Computed values

Ti<sub>5</sub>NiZn<sub>4</sub> (No. 123) | r2SCAN | unscreened plasma energy of free electrons: 4.28 eV | least unscreened plasma energy over polarisations: 3.19 eV | lowest plasmon: 15.03 eV | sunlight absorbed by an opaque piece: 43 % | daylight through a 10 nm film: 26 % | width of hyperbolic range: 0.00 eV
CaRhIn6 (P4/mmm) | r2SCAN | unscreened plasma energy of free electrons: 5.19 eV | least unscreened plasma energy over polarisations: 5.04 eV | lowest plasmon: 11.86 eV | plasmonic quality −ε1/ε2 at 633 nm: 0.01 | sunlight absorbed by an opaque piece: 36 % | daylight through a 10 nm film: 17 %